We ran r²SCAN on an O atom (bonded to 2 In and 2 Zn; 3.20 Å from the defect) at interstitial H (charge -1; as H on metal; nearest metals Zn at 1.6 Å, Zn at 1.9 Å, Zn at 2.8 Å, Zn at 3.0 Å and In at 3.1 Å) in amorphous oxide with a metal composition of In:Ga:Zn = 2:1:3 (remark: such values missed their lab check; a learned potential made the glass; the structure isn't a minimum in HSE06; usually not the lowest form at this charge) and found that its NQCC C_Q for ¹⁷O is -2.38 MHz and its electric-field-gradient (EFG) asymmetry η is 0.40.
We ran r²SCAN on LaRh2P2 (space group P4/nmm) (r2SCAN structure) and found that its ρλ along the a axis at constant λ is 15.2 ×10⁻¹⁶ Ω m², its resistivity–mean free path product for transport along c, constant-λ approximation is 37.3 ×10⁻¹⁶ Ω m² and its resistivity times electron mean free path (same λ for all states, from the directional mean of the conductivity) is 18.9 ×10⁻¹⁶ Ω m².
When a neutral Ne atom interacting with a neutral Hg atom in vacuum (lowest electronic state found, spin-unrestricted) is calculated with scalar-relativistic r2SCAN, the spin-squared expectation value ⟨S²⟩ at 1.2 Å is 0.00, the spin-squared expectation value ⟨S²⟩ at 1.3 Å is 0.00, the spin-squared expectation value ⟨S²⟩ at 1.4 Å is 0.00, the spin-squared expectation value ⟨S²⟩ at 1.5 Å is 0.00, the spin-squared expectation value ⟨S²⟩ at 1.6 Å is 0.00 and the spin-squared expectation value ⟨S²⟩ at 1.8 Å is 0.00.
When ZnO:H (P63mc, [H] = 2.6×10²¹ cm⁻³, 6.25% of O sites) (periodic array of neutral dopants, at the undoped r2SCAN lattice, site symmetry 3m, no spin-orbit coupling) is calculated with LAK on r2SCAN geometries (remark: not checked against measurements; another form is close in energy, and other methods may prefer it), the impurity scattering potential for electrons (rms matrix element times cell volume) at q = 0.60 Å⁻¹ and 1.05 eV from the conduction band edge is 160 eV Å³.
We ran HSE06 on a H–N defect pair (H_i–N_O) in monoclinic HfO2 (space group P21/c) (charge -1, spin 1/2, on the O site with 3 Hf at a mean 2.08 Å, about C1 symmetry, nucleus: Hf with 7 O at 2.08 to 2.25 Å, 3.26 Å from the atom with the most spin) (remark: this charge is never the stable one) and found that its local spin population from Voronoi analysis is 0.168 electrons, its net s-electron spin within the atom's projector augmented-wave sphere is 0.001 electrons, its l = 1 component of the spin population in the atom's PAW sphere is 0.002 electrons and its d-orbital spin population in the atom's PAW sphere is 0.143 electrons.
We ran PBEsol on a rutile cell of 16 TiO2 formula units with 2 Ti replaced with Al and 1 O atom removed (lowest arrangement found, (101) film clamped to the lattice of MoO2, space group P1, the ideal rutile cell's axes) (remark: not checked against measurements; the rutile cell can't hold a distortion that may lower it; for one orientation of the dopants; the cell is polar, so this may be a frozen ferroelectric's response; undoped rutile TiO2 comes out much too soft; includes local shifts around the defects) and found that its ionic contribution to the polarization based on formal charges is 10.2 μC/cm².
We ran r2SCAN+rVV10 on a surface O atom (bonded to 2 Al, and to Al of the adsorbate; accepting an H bond from O; 0.1 Å above the adsorbate-free surface's top heavy atom) beside the adsorbed product of the step O-AlEt2* + H2O → O-AlEt(OH)* + C2H6 (earlier: AlEt3 monomer binds at O-H and loses Et as C2H6) on hydroxylated α-Al2O3(0001), with 15.3 bridging OH per nm² (coverage 0.73 per nm²) (remark: the product may have lower forms) and found that its shortest O–Al bond is 1.80 Å, its distance from O to its farthest bonded Al neighbor is 1.90 Å, its O–Al(ads) bond length is 1.76 Å and its H···A distance as acceptor A in O–H···A is 2.26 Å.
We ran r2SCAN + a wind-force scattering model on the jump of one host Pd atom into a neighboring Pd vacancy in Pd2Si (space group P-62m) (2.85 Å jump with fractional vector 0.26, 0.39, 0.5, from the 3f Pd site to the 3g Pd site) (remark: this method missed its lab check; the crystal distorts easily, so it may depend on the cell; may depend on the cell's size; another atom leaves its site on the way; its sign is often wrong in transition metals) and found that its wind effective charge–resistivity product K for current along the hop direction (negative if the atom is pushed with the electrons) is -71 μΩ cm, its wind-force parameter K = Z*_w ρ for c-axis current (negative when the electron wind pushes the atom along the electron flow) is 81 μΩ cm and its K (Z_wind × ρ, electron wind), j ⊥ c, negative in the direction of electron flow is -164 μΩ cm.
We ran r2SCAN on r2SCAN+rVV10 geometries on a C atom (in C4H12NSi; bonded to 3 H and N; one of 2 alike) of reacted SiMe2(NMe2)2 (split into C4H12NSi (on Ge and Si) and C2H6N (on Si)) on clean p(2×2)-reconstructed Si0.5Ge0.5(100) surface with asymmetric dimers (coverage 0.82 per nm²) (remark: one random arrangement of the alloy; other products may be lower) and found that its C Bader charge (ground state) is 0.25 e, its C Bader charge (core-hole state, incl. hole charge) is -0.84 e, its Bader electrons gained by the adsorbate upon core-hole creation (overestimates the charge transfer) is 0.23 and its initial-state ΔBE(C 1s) range across like atoms (max − min) is 0.07 eV.
When a (111)-oriented rock-salt MgO/BeO superlattice (2 and 1 cation planes in turn, stress-free) is calculated with PBEsol (remark: not checked against measurements; the rock-salt cell is probably only metastable; the rock-salt cell is far from its ideal form), the total energy referenced to 0.667 NaCl-type MgO plus 0.333 wurtzite-type BeO is 343.7 meV per formula unit.
When a H–vacancy defect pair (H_i–v_B) in zincblende BN (in its lowest form at each charge) is calculated with HSE06 (remark: not checked against measurements), the lowest eigenvalue of the elastic dipole tensor in charge state 0 (positive for lattice expansion) is 3.9 eV, the middle principal value of the elastic dipole tensor P_ij at q = 0 (positive = expands the crystal) is 3.9 eV and the P_1 in the 0 charge state (elastic dipole principal values ordered P_1 ≥ P_2 ≥ P_3, positive for dilatation of the crystal) is 9.0 eV.
We ran HSE06 on r2SCAN geometries on AsGa (space group F-43m) (under a constant hydrostatic pressure of 4 GPa, in tension along [111], other stresses relaxed, stress and strain counted from the hydrostatic state) (remark: on a coarse k-mesh that may miss the band edges) and found that its band-gap energy at the highest point of the r2SCAN stress–strain curve is 0.00 eV.
When thiophene adsorbed on Si(100)-(2×1), with one H on each dimer atom (coverage 0.85 per nm², intact) is calculated with HSE06-D3//r2SCAN+rVV10 (remark: not checked against measurements), the adsorption energy, defined as E(adsorbate/surface) − E(surface) − E(free adsorbate) is -0.41 eV.
When the reaction Ru(CO)5* → Ru(CO)4* + CO* on Al-terminated RuAl(100) is calculated with harmonic transition-state theory on rev-vdW-DF2 (remark: this method missed its lab check on barriers), the base-10 logarithm of the forward reaction rate constant in s⁻¹ at 200 °C is 11.8, the base-10 logarithm of the forward reaction rate constant in s⁻¹ at 300 °C is 12.4, the base-10 logarithm of the forward reaction rate constant in s⁻¹ at 400 °C is 12.8, the log10 of the reverse reaction rate per site in s⁻¹ at unit coverages and 300 °C is 6.9 and the common logarithm of the reaction probability per molecule striking the surface from the gas at 300 °C is 0.0.
When a Ga atom (bonded to 3 O; to 4 O without the defect; 3.10 Å from the defect) at interstitial H (charge -1; as a hydroxyl; nearest metals Zn at 2.5 Å, In at 2.7 Å, Zn at 2.7 Å, In at 3.0 Å and Ga at 3.1 Å) in amorphous oxide with a metal composition of In:Ga:Zn = 2:2:1 is calculated with LAK on r2SCAN geometries (remark: such values missed their lab check; a learned potential made the glass; metals trap two of the electrons, and in HSE06 such forms are almost never as stable as charge +1), the ⁷¹Ga quadrupole coupling constant (C_Q) is 19.5 MHz.
When F on O's site next to Ge on Zr's site in monoclinic ZrO2 (space group P21/c) (charge +1, on the O site with 3 Zr at 2.05 to 2.16 Å, atom: Ge with 5 O at 1.83 to 1.93 Å and 1 F at 2.39 Å, part of the defect) is calculated with HSE06 ΔSCF on r2SCAN geometries (remark: such values missed their lab check), the Ge 2p core-level binding energy shift relative to substitutional Ge on the Zr site in charge state 0 is 0.45 eV.